Calculated properties

At the WC level, RuMoNb2 [Fm-3m] shows an electronic DOS in a window of about ±0.2 eV centered on the Fermi energy of 0.531 states/eV per atom and a ⟨vF⟩ of 3.595 10⁵ m/s.

According to DFT-PBEsol, Bi2Fe [I4/mcm] has a wavenumber of the lowest-lying optical phonon at the Brillouin zone centre (negative if imaginary) of -34.98 cm^-1.

At the PET-OMAD-S (machine-learned potential) level, NaMgBN2 [I-4m2] shows an atomic volume of 14.8 A^3/atom.

According to DFT-r2SCAN, ZrLiAsO5 [C2/c] has a mean bond length between the Li site and its 7 nearest neighbours of 2.391 Å.